Computed values

| Compound | Space group | Functional | Result |
|---|---|---|---|
| Li2PuSbSe4 | P2/m | r²SCAN | magnitude of ms(Pu) with SOC 4.62 Bohr magnetons |
| Ga2PtIrCo2Mn2 | #115 | r²SCAN | magnitude of ms(Mn) with SOC 3.46 Bohr magnetons; magnitude of ms(Co) with SOC 1.40 Bohr magnetons; magnitude of ms(Pt) with SOC 0.18 Bohr magnetons; total spin magnetic moment with spin-orbit coupling 9.50 μB per formula unit |